First-principles data

TaO(AsO4) (P4/n, tetragonal) by r2SCAN meta-GGA → crystal density 6.43 g cm⁻³, E_compound − E_competing phases 14 meV/atom, energy of cohesion 5.79 eV/atom
RbPbBiF6 (P-6, hexagonal) by r2SCAN meta-GGA → crystal density 7.27 g cm⁻³, E_compound − E_competing phases 12 meV/atom, energy of cohesion 3.93 eV/atom
NaMgIrH6 (F-43m) by r2SCAN meta-GGA → crystal density 5.14 g cm⁻³, E_compound − E_competing phases 22 meV/atom, energy of cohesion 3.11 eV/atom
Zr12P13Se11 (Pmm2, orthorhombic) by r2SCAN meta-GGA → crystal density 5.44 g cm⁻³, E_compound − E_competing phases 29 meV/atom, energy of cohesion 5.17 eV/atom, Fermi-level density of states 0.25 per eV per atom
Ca3Zr2Nb2N8 (C2, monoclinic) by r2SCAN meta-GGA → crystal density 4.89 g cm⁻³, energy of cohesion 6.10 eV/atom
AgNbTe2 (P63mc) by r2SCAN+rVV10 → crystal density 7.63 g cm⁻³, energy of cohesion 4.05 eV/atom
La7Pd3 (P63mc) by r2SCAN meta-GGA → crystal density 6.96 g cm⁻³, E_compound − E_competing phases -16 meV/atom, energy of cohesion 4.52 eV/atom, Fermi-level density of states 1.04 per eV per atom
ThRu2SiC (Cmcm, orthorhombic) by r2SCAN meta-GGA → crystal density 9.97 g cm⁻³, E_compound − E_competing phases -26 meV/atom, energy of cohesion 6.84 eV/atom, Fermi-level density of states 0.37 per eV per atom
Na2TiCl6 (P-31m) by r2SCAN+rVV10 → crystal density 2.28 g cm⁻³, E_compound − E_competing phases 23 meV/atom, energy of cohesion 3.67 eV/atom
PrRhGe3 (I4mm, tetragonal) by r2SCAN meta-GGA → crystal density 7.82 g cm⁻³, E_compound − E_competing phases -19 meV/atom, Fermi-level density of states 0.29 per eV per atom
BeNiF6 (P-1, triclinic) by r2SCAN+rVV10 → crystal density 3.64 g cm⁻³, energy of cohesion 4.07 eV/atom
Ba2SmSbO6 (Fm-3m, cubic) by r2SCAN meta-GGA → crystal density 6.85 g cm⁻³, E_compound − E_competing phases -89 meV/atom [measured: density 6.901 g/cm³]
YIr2B2 (Fddd) by r2SCAN meta-GGA → crystal density 11.29 g cm⁻³, E_compound − E_competing phases -34 meV/atom, energy of cohesion 6.99 eV/atom, Fermi-level density of states 0.42 per eV per atom
Ru2VSi (Fm-3m, cubic) by r2SCAN meta-GGA → crystal density 9.10 g cm⁻³, E_compound − E_competing phases -76 meV/atom, energy of cohesion 6.13 eV/atom, Fermi-level density of states 0.51 per eV per atom
Cu5Ga (C2/m, monoclinic) by r2SCAN meta-GGA → crystal density 9.01 g cm⁻³, E_compound − E_competing phases 6 meV/atom, energy of cohesion 3.78 eV/atom, Fermi-level density of states 0.29 per eV per atom
Zn2GaSe3Br (Pm, monoclinic) by r2SCAN+rVV10 → crystal density 5.03 g cm⁻³, E_compound − E_competing phases 32 meV/atom, energy of cohesion 3.09 eV/atom
Nd2BeTiO6 (R-3) by r2SCAN meta-GGA → crystal density 6.84 g cm⁻³, E_compound − E_competing phases 130 meV/atom
Cu2Hf5S12 (R-3m, rhombohedral) by r2SCAN meta-GGA → crystal density 5.48 g cm⁻³, E_compound − E_competing phases 28 meV/atom, energy of cohesion 5.41 eV/atom, Fermi-level density of states 0.20 per eV per atom
LaCoNi4 (Cmmm, orthorhombic) by r2SCAN meta-GGA → crystal density 8.42 g cm⁻³, E_compound − E_competing phases 34 meV/atom, energy of cohesion 4.72 eV/atom, Fermi-level density of states 0.75 per eV per atom
CaIr3B2 (P6/mmm) by r2SCAN meta-GGA → crystal density 13.32 g cm⁻³, energy of cohesion 6.60 eV/atom, Fermi-level density of states 0.169 per eV per atom
Ba(OH)Br (Pnma) by r2SCAN+rVV10 → crystal density 4.60 g cm⁻³, E_compound − E_competing phases -41 meV/atom, energy of cohesion 4.46 eV/atom
NaVN2 (I-42d, tetragonal) by DFT (PBEsol) → crystal density 3.15 g cm⁻³
ThTc2 (P6_3/mmc, hexagonal) by DFT (PBE) → crystal density 12.16 g cm⁻³, E_compound − E_competing phases -36 meV/atom, energy of cohesion 6.82 eV/atom, Fermi-level density of states 0.84 per eV per atom
ThCoP (P63/mmc) by r2SCAN meta-GGA → crystal density 9.90 g cm⁻³, E_compound − E_competing phases 53 meV/atom, energy of cohesion 5.79 eV/atom, Fermi-level density of states 0.73 per eV per atom